Calculated properties

r²SCAN predicts that NaAgPb2 (space group Cmcm) has a magnetic moment of 0.00 μB/atom.